First-principles data

PET-OMat-S (machine-learned potential) run on Fe₂BiLaO₆ (space group R3) (remark: without LO-TO splitting) finished: highest optical phonon frequency at Γ = 644 cm-1
PBEsol run on CSiO4 (space group P321) finished: volume = 11.4 A^3/atom